Simulation summary

When TiHf3B4 (Pmm2, No. 25) is calculated with GGA-PBEsol, the phonon-limited resistivity at 300 K is 23.7 μΩ cm. When Ge (Cmcm, No. 63) is calculated with PET-OMAD-S (machine-learned potential), the elastic Debye temperature is 284.6 K. When Ge (diamond type, Fd-3m) is measured, the Debye temperature is 360 K.